First-principles data

HSE06 predicts that CdZnSSe (P6<sub>3</sub>mc, no. 186) (-1% biaxial strain in the (10-10) plane) has a V/N of 24 Å3/atom.